r2SCAN gives KAg2RhF6 (space group R-3, rhombohedral) a mh* (ab plane) of 9.7 m_e and a c-axis hole effective mass of 14 m_e.
r2SCAN gives Ca2AlGeAs (space group P21/m, monoclinic) a hole effective mass along [010] of 0.11 m_e, a hole effective mass perpendicular to the ab plane of 0.78 m_e and a mh* along a of 2.4 m_e.
r²SCAN+rVV10 predicts that C7H8N2OS2 (space group P-1, triclinic) has a mh* along a of 1.5 m_e and a hole effective mass mh* at 16° from [001] of 17 m_e.
r²SCAN+U+rVV10 predicts that FrVBr3 (space group P63/mmc, hexagonal) has a mh* (ab plane) of 14 m_e and a c-axis hole effective mass of 5.3 m_e.